Computed values

Crystal, Space group, System, Functional, Remark, Result, experiment
murchisite (Cr5S6), P-31c, -, DFT-r2SCAN, -, total magnetic moment per atom 0.31 Bohr magnetons per atom, "saturation moment per atom = 0.05 μB (ordered NiAs type, maximum value, in ferrimagnetic state above 158 K)"
Sc2RuAl3, P63/mmc, (21-30) surface, DFT-PBEsol, -, work function φ 3.82 eV, -
Ca2IrO4 (10-10) surface, P-62m, slab: large, RPBE, -, DFT-RPBE N2 adsorption energy -0.08 eV, -
GaAlO3, Pna21, -, a search for surface states (r2SCAN), may differ on a face or cut of like energy; a learned potential puts a cut that couldn't be used 0.25 J/m² lower, "calculated Eg(surface, semilocal) 3.19 eV", -
InSbTe2, R3m, -, DFT-HSE06, -, calculated band-gap energy 0.00 eV, -
Rb2LiAsO4, Cmc21, hydrogen in an interstitial position, "r2SCAN, against HSE06's band edges", -, position of the defect's donor level below E_CBM 2.04 eV; distance of the deepest charge transition level from the closer band edge 2.04 eV; acceptor ionisation energy (EA − EV) 3.63 eV; E_f(H_i⁺) at the VBM referenced to H2(g) -1.67 eV, -
Er4Cu5P7, I-42m, -, DFT-r2SCAN, -, volume 16.4 Å³/atom, -
MgHgO2, R-3m, -, B3LYP, -, heat of formation -1.61 eV per atom, -